With PBEsol+DMFT, we obtain for Fe2CoB2 (Immm, orthorhombic) (at 15 GPa) a max. long-lived d moment (PM state) of 0.739 Bohr magnetons, a highest instantaneous on-site magnetic moment of the d electrons of 1.873 Bohr magnetons and a quasiparticle mass renormalisation of 1.850. With PBEsol+DMFT, we obtain for CrV3P4 (Pm) a max. long-lived d moment (PM state) of 0.315 Bohr magnetons, a highest instantaneous on-site magnetic moment of the d electrons of 1.965 Bohr magnetons and a quasiparticle mass renormalisation of 1.313. Calculations on Y2MnPd4As3 (P-4m2, tetragonal) with PBEsol+DMFT yield a max. long-lived d moment (PM state) of 3.965 Bohr magnetons and a highest instantaneous on-site magnetic moment of the d electrons of 4.050 Bohr magnetons. Calculations on TiCr2AlC2 (P63/mmc) (+1% uniaxial strain along [0001]) with PBEsol+DMFT yield a max. long-lived d moment (PM state) of 0.549 Bohr magnetons, a highest instantaneous on-site magnetic moment of the d electrons of 1.984 Bohr magnetons and a quasiparticle mass renormalisation of 1.537. Calculations on Cu4CoAl5 (P4/mmm) with PBEsol+DMFT yield a max. long-lived d moment (PM state) of 0.292 Bohr magnetons, a highest instantaneous on-site magnetic moment of the d electrons of 1.321 Bohr magnetons and a quasiparticle mass renormalisation of 1.264. Calculations on CaPdMn (Imma, orthorhombic) with PBEsol+DMFT (remark: not the ground state) yield a max. long-lived d moment (PM state) of 3.610 Bohr magnetons and a highest instantaneous on-site magnetic moment of the d electrons of 3.710 Bohr magnetons. With PBEsol+DMFT, we obtain for K2VCl5Br (I4mm, tetragonal) a max. long-lived d moment (PM state) of 1.069 Bohr magnetons and a highest instantaneous on-site magnetic moment of the d electrons of 1.677 Bohr magnetons. Calculations on Co4PtNi (Pmm2) with PBEsol+DMFT yield a max. long-lived d moment (PM state) of 0.946 Bohr magnetons, a highest instantaneous on-site magnetic moment of the d electrons of 1.670 Bohr magnetons and a quasiparticle mass renormalisation of 2.318. With PBEsol+DMFT, we obtain for Cr3Al4 (I4/mmm, tetragonal) (under biaxial strain of -1.6% in the (001) plane) a max. long-lived d moment (PM state) of 1.852 Bohr magnetons and a highest instantaneous on-site magnetic moment of the d electrons of 2.583 Bohr magnetons. Calculations on ZnCoC4N4Se4 (I-4) with PBEsol+DMFT yield a max. long-lived d moment (PM state) of 2.694 Bohr magnetons and a highest instantaneous on-site magnetic moment of the d electrons of 2.769 Bohr magnetons. With PBEsol+DMFT, we obtain for Mn2Co3GaS8 (R-3m, rhombohedral) (remark: not the ground state) a max. long-lived d moment (PM state) of 4.111 Bohr magnetons and a highest instantaneous on-site magnetic moment of the d electrons of 4.202 Bohr magnetons. Calculations on D03 triiron silicide (ε_[001] = +1.2%, uniaxial) with PBEsol+DMFT yield a max. long-lived d moment (PM state) of 2.295 Bohr magnetons and a highest instantaneous on-site magnetic moment of the d electrons of 2.574 Bohr magnetons. Calculations on Ni2Fe (P2/m, monoclinic) with PBEsol+DMFT yield a max. long-lived d moment (PM state) of 2.207 Bohr magnetons and a highest instantaneous on-site magnetic moment of the d electrons of 2.565 Bohr magnetons. With PBEsol+DMFT, we obtain for Co7Al (Fm-3m, cubic) (under biaxial strain of +1.6% in the (001) plane) a max. long-lived d moment (PM state) of 0.769 Bohr magnetons, a highest instantaneous on-site magnetic moment of the d electrons of 1.655 Bohr magnetons and a quasiparticle mass renormalisation of 2.121. With PBEsol+DMFT, we obtain for Mn6C2O (P-421m, tetragonal) a max. long-lived d moment (PM state) of 3.599 Bohr magnetons and a highest instantaneous on-site magnetic moment of the d electrons of 3.766 Bohr magnetons. Calculations on NiAg4Al5 (P3m1, trigonal) (under biaxial strain of -2% in the (0001) plane) with PBEsol+DMFT yield a max. long-lived d moment (PM state) of 0.053 Bohr magnetons, a highest instantaneous on-site magnetic moment of the d electrons of 0.937 Bohr magnetons and a quasiparticle mass renormalisation of 1.047. With PBEsol+DMFT, we obtain for FeSnNi6 (P4/mmm) a max. long-lived d moment (PM state) of 2.596 Bohr magnetons and a highest instantaneous on-site magnetic moment of the d electrons of 2.797 Bohr magnetons. With PBEsol+DMFT, we obtain for CaIrO3-type iron sesquioxide (under biaxial strain of -2.4% in the (010) plane) a max. long-lived d moment (PM state) of 4.728 Bohr magnetons and a highest instantaneous on-site magnetic moment of the d electrons of 4.753 Bohr magnetons. With PBEsol+DMFT, we obtain for ZrNi2Si2 (I4/mmm, tetragonal) (under biaxial strain of +1% in the (001) plane) a max. long-lived d moment (PM state) of 0.048 Bohr magnetons, a highest instantaneous on-site magnetic moment of the d electrons of 0.965 Bohr magnetons and a quasiparticle mass renormalisation of 1.134. Calculations on SnTiSSe3 (Pm, monoclinic) with PBEsol+DMFT yield a max. long-lived d moment (PM state) of 0.073 Bohr magnetons, a highest instantaneous on-site magnetic moment of the d electrons of 1.437 Bohr magnetons and a quasiparticle mass renormalisation of 1.023. With PBEsol+DMFT, we obtain for MnNi8Pt2Pd (Amm2) a max. long-lived d moment (PM state) of 3.758 Bohr magnetons and a highest instantaneous on-site magnetic moment of the d electrons of 3.887 Bohr magnetons. Calculations on Co2MnGa (P4/mmm, tetragonal) (P4/mmm (form 2) before relaxation) with PBEsol+DMFT yield a max. long-lived d moment (PM state) of 3.333 Bohr magnetons and a highest instantaneous on-site magnetic moment of the d electrons of 3.536 Bohr magnetons. Calculations on YFeIn (C2/m, monoclinic) with PBEsol+DMFT yield a max. long-lived d moment (PM state) of 0.674 Bohr magnetons, a highest instantaneous on-site magnetic moment of the d electrons of 1.883 Bohr magnetons and a quasiparticle mass renormalisation of 1.814. Calculations on LaNi2O4 (I41/a, tetragonal) with PBEsol+DMFT yield a max. long-lived d moment (PM state) of 1.360 Bohr magnetons, a highest instantaneous on-site magnetic moment of the d electrons of 1.606 Bohr magnetons and a quasiparticle mass renormalisation of 6.785.